DFT results

In2BPAs2 [Imm2, #44] was studied in revTPSS, where its electronic density of states near the Fermi level (within about 0.2 eV) equals 0.060 states/eV per atom.